{"compound": "monoclinic Zn₂Pd₄Ti₃", "space_group": "C2/m", "method": "r²SCAN", "EFG tensor eigenvalue Vzz for Zn [×10²¹ V/m²]": -3.73, "EFG asymmetry parameter η at the Zn site": 0.13, "size of the Zn NMR quadrupolar coupling CQ [MHz]": 11.0, "max. NQR freq. (Zn) [MHz]": 3.29}
{"compound": "trigonal RuPtSrO₆", "space_group": "P312", "method": "r²SCAN", "average Bader volume of Sr [Å3]": 17.7, "average Bader volume of Pt [Å3]": 12.3, "average Bader volume of Ru [Å3]": 9.8, "average Bader volume of O [Å3]": 14.2}